First-principles data

Fe3Co2 (space group R-3m), (0001) surface, 8.2 Å film | r2SCAN meta-GGA | DOS near E_F (about ±0.2 eV) 0.631 states/eV per atom | electron spin polarization in an energy window around E_F -54.65 % | maximum spin magnetic moment on a single atom 2.893 μB
(110)-oriented ZnMn surface (space group Pm-3m, No. 221), film thickness 12.7 Å | WC (remark: not the ground state) | DOS near E_F (about ±0.2 eV) 0.764 states/eV per atom | electron spin polarization in an energy window around E_F -51.01 % | maximum spin magnetic moment on a single atom 3.404 μB
(110)-oriented AlNi2Ti surface (space group Fm-3m, No. 225), film thickness 6.3 Å | DFT (PBE) | DOS near E_F (about ±0.2 eV) 0.639 states/eV per atom
HfGe2 (space group Cmcm), (001) surface, 9.4 Å film | DFT (PBEsol) (remark: doubtful) | DOS near E_F (about ±0.2 eV) 0.342 states/eV per atom
MoW2, (001)-oriented film, ca. 14 Å thick, outermost tungsten exchanged for niobium | r2SCAN meta-GGA | DOS near E_F (about ±0.2 eV) 0.870 states/eV per atom
Ru, (0001)-oriented film, ca. 9 Å thick, outermost ruthenium exchanged for rhodium | DFT (PBEsol) | DOS near E_F (about ±0.2 eV) 1.203 states/eV per atom
(10-10)-oriented TaN surface (space group P63/mmc, No. 194), film thickness 10.1 Å | DFT (PBE) | DOS near E_F (about ±0.2 eV) 0.300 states/eV per atom
SbGaSe2Te (space group Cm, No. 8), two-dimensional (2D) nanosheet, number of layers: 2 | PBEsol+D3(BJ) (remark: doubtful) | DOS near E_F (about ±0.2 eV) 0.166 states/eV per atom
LaGeSn (space group I-4m2, No. 119) | DFT-LDA | DOS near E_F (about ±0.2 eV) 0.388 states/eV per atom
(100)-oriented Zr2N surface (space group P42/mnm, No. 136), film thickness 10.7 Å | DFT (PBE) | DOS near E_F (about ±0.2 eV) 0.886 states/eV per atom
(11-20)-oriented Bi2ZrCa surface (space group R-3m, No. 166), film thickness 8.6 Å | DFT (PBE) | DOS near E_F (about ±0.2 eV) 0.301 states/eV per atom
(001)-oriented δ′-Ti2N surface, film thickness 11.0 Å | DFT (PBE) | DOS near E_F (about ±0.2 eV) 0.597 states/eV per atom
hexagonal NiS | DFT (PBE) | DOS near E_F (about ±0.2 eV) 0.659 states/eV per atom
(010)-oriented ordered W0.5Mo0.5 surface (space group Cmmm, No. 65), film thickness 6.7 Å | r²SCAN+rVV10 | DOS near E_F (about ±0.2 eV) 0.810 states/eV per atom
(100)-oriented Pb2Al2ZrCa surface (space group I4mm, No. 107), film thickness 8.5 Å | DFT-LDA (remark: doubtful) | DOS near E_F (about ±0.2 eV) 0.705 states/eV per atom
(100)-oriented Al2NiTa surface (space group I-4m2, No. 119), film thickness 7.6 Å | DFT (PBE) | DOS near E_F (about ±0.2 eV) 0.827 states/eV per atom